DFT results

| crystal | space group | theory | remark | slope of ln(magnetic moment) vs. ln(volume) | bulk modulus (K) [GPa] |
|---|---|---|---|---|---|
| iron platinum phosphide Fe₃PtP₄ | Pm | r2SCAN meta-GGA | - | 5.66 | 199 |
| Sc-Mo-Fe compound ScMoFe | Imma | r2SCAN meta-GGA | - | 1.59 | 126 |
| La-Ni-Zn compound La₅Ni₂Zn | I4/mcm | r2SCAN meta-GGA | - | 3.70 | 40.3 |
| Ta-Mn-Ni compound TaMnNi₆ | P4/mmm | r2SCAN meta-GGA | - | 1.01 | 209 |
| MnIr5 | Cm | r2SCAN meta-GGA | - | 1.07 | 305 |
| NbV2Pd9 | P4/mmm | r2SCAN meta-GGA | - | 0.88 | 187 |
| Co5Ru | Amm2 | r2SCAN meta-GGA | - | 0.87 | 229 |
| V2CrNi | P4/mmm | r2SCAN meta-GGA | - | 3.77 | 163 |
| Ni3TiSe2S2 | Cmm2 | r2SCAN meta-GGA | - | 1.36 | 37.5 |
| manganese cobalt platinum nitride Mn₂CoPtN | P4/mmm | r2SCAN meta-GGA | - | 0.82 | 161 |
| magnesium iron rhodium carbide MgFeRh₂C | P4/mmm | r2SCAN meta-GGA | - | 0.79 | 188 |
| barium titanium molybdenum oxide Ba₅Ti₄MoO₁₅ | Cmmm | r²SCAN+U | - | 0.55 | 179 |
| scandium manganese carbide ScMn₂C₂ | Fddd | r2SCAN meta-GGA | - | 2.98 | 204 |
| GaV₄N₂S | P6̄m2 | r2SCAN meta-GGA | - | 2.63 | 143 |
| Fe-Rh-Zn-In compound FeRh₄Zn₂In | P4/mmm | r2SCAN meta-GGA | - | 0.52 | 193 |
| Ca-Rh-Bi compound Ca₆RhBi₂ | P6̄2m | r²SCAN+rVV10 | - | 0.40 | 39.2 |
| yttrium chromium oxide YCr₂O₆ | P3̄1m | r²SCAN+U | - | 0.73 | 162 |
| Y-Co-Ga compound Y₆CoGa₂ | P6̄2m | r2SCAN meta-GGA | - | 1.43 | 54.9 |
| Fe-Al compound Fe₅Al | Cmmm | r2SCAN meta-GGA | - | 0.68 | 154 |
| ruthenium phosphide RuP | Pnma | r2SCAN meta-GGA | - | 1.53 | 204 |
| Ce-Zn compound CeZn₂ | Imma | r2SCAN meta-GGA | - | 0.64 | 49.0 |
| Ni-Rh-Cu-Ga compound NiRh₄CuGa₂ | P4/mmm | r2SCAN meta-GGA | - | 1.00 | 218 |
| cobalt chromium nitride Co₃CrN₄ | I4̄2m | r2SCAN meta-GGA | - | 2.84 | 167 |
| LaFeRhP2 | I-4m2 | r2SCAN meta-GGA | - | 0.85 | 96.2 |
| CaAg3Ni4O12 | Im-3 | r²SCAN+U | - | 2.32 | 179 |
| NiPt(CN)₆ | Fm3̄m | r2SCAN meta-GGA | - | -0.31 | 62.7 |
| Mn2RhSe4 | C2/m | r2SCAN meta-GGA | - | 0.46 | 74.7 |
| lanthanum silver arsenide LaAgAs | P6₃/mmc | r2SCAN meta-GGA | - | 4.61 | 75.9 |
| Ti-Nb-V compound TiNbV | P4/nmm | r2SCAN meta-GGA | - | 2.18 | 126 |
| Co8RuS8 | Fm-3m | r2SCAN meta-GGA | - | 8.16 | 126 |
| calcium lanthanum antimonide Ca₂La₃Sb₃ | P6₃/mcm | r²SCAN+rVV10 | - | 0.44 | 50.6 |
| Pr5Ni19 | R-3m | r2SCAN meta-GGA | 4f moments left out | 1.83 | 140 |